First-principles data

B20 CoGe was studied in GGA-PBEsol, where its energy of formation equals -0.3 eV/atom. Within r²SCAN, LaLuGa2O6 [I-42m] is found to have a density of 8.141 g/cm³, a mean distance to the nearest neighbour of 2.040 Å, a lattice constant a of 5.386 Å, a lattice constant c of 7.725 Å and a mean distance from the Ga site to its 6 nearest neighbours of 1.960 Å.